Experiment gives Zr (P63/mmc) a work function of 4.05 eV (thermionic). DFT (PBEsol) gives an alpha-Zr(0001) slab (7.7 Å thick film) a work function of 4.35 eV. HSE06@PBE predicts that an orthorhombic GeSi2(010) slab in Imm2 (H-capped slab of thickness 17.7 Å) has an ionization potential of 4.85 eV. DFT (PBE) gives a rhombohedral ZnGeN2(11-20) slab in R3m (6.4 Å thick film) an electron affinity of 4.89 eV. DFT (r2SCAN) gives a neutral Al monovacancy (site 2 of 2) in monoclinic ordered Sc0.5Al0.5N in C2/m (simulation box of 24 atoms) a calculated widest gap near the Fermi level of 1.417 eV and a calculated gap between filled and empty levels of 0.000 eV.